Computed values

Hg incorporated on the Al sublattice in titanite-type CaAlTaO5 (1/4 substitution) was studied in DFT (r2SCAN), where its net spin moment of the cell equals 1 μB and its largest spin moment on one atom equals 0.264 μB. Mg incorporated on the Li sublattice in LiNb3O8 (lithium triniobate) (space group Cm) (1/4 substitution) was studied in DFT (r2SCAN) (remark: doubtful), where its net spin moment of the cell equals 0.500 μB and its largest spin moment on one atom equals 0.142 μB. A neutral Cu vacancy (site 2 of 3) in Cu2O3 (copper(III) oxide) (space group Cmmm) (30-atom simulation cell) was studied in HSEsol, where its net spin moment of the cell equals 11 μB and its largest spin moment on one atom equals 1.051 μB. A neutral Bi vacancy (site 1 of 2) in CsRbMg2Bi2 (space group P4mm) (24-atom simulation cell) was studied in DFT-PBEsol (remark: doubtful), where its net spin moment of the cell equals 0.332 μB and its largest spin moment on one atom equals 0.019 μB. Zn incorporated on the In sublattice in Mg2In3GaO8 (space group R-3m) (1/12 substitution) was studied in r2SCAN+rVV10, where its net spin moment of the cell equals 1 μB and its largest spin moment on one atom equals 0.126 μB. Within DFT (LDA), Au incorporated on the Zn sublattice in zincite (zinc oxide) (1/18 substitution) is found to have a net spin moment of the cell of 0.927 μB and a largest spin moment on one atom of 0.296 μB. Within DFT (r2SCAN), a neutral Mg vacancy in MgCd2HgTe4 (space group P3m1) (32-atom cell) (remark: doubtful) is found to have a net spin moment of the cell of 0.459 μB and a largest spin moment on one atom of 0.063 μB. W substituting for Ti in L12 TiCo3 (space group Pm-3m) (1 in 8) was studied in DFT (LDA) (remark: doubtful), where its net spin moment of the cell equals 0.003 μB. Sb incorporated on the Mo sublattice in WMoS3Se (space group P-1) (1/4 substitution) was studied in optPBE-vdW (remark: doubtful), where its net spin moment of the cell equals 0.120 μB and its largest spin moment on one atom equals 0.058 μB. Within DFT (r2SCAN), Mo incorporated on the La sublattice in fergusonite lanthanum niobate (1/4 substitution) is found to have a net spin moment of the cell of 3 μB. Within r2SCAN+rVV10, Se incorporated on the Mo sublattice in wolframite-type nickel molybdate (space group P2/c) (1/4 substitution) (remark: not the ground state) is found to have a net spin moment of the cell of 8 μB and a largest spin moment on one atom of 1.652 μB. Within DFT (r2SCAN), a neutral Ra-on-Zr antisite in Ra2ZrSnO6 (space group Fm-3m) (40-atom cell) is found to have a net spin moment of the cell of 2 μB and a largest spin moment on one atom of 0.265 μB.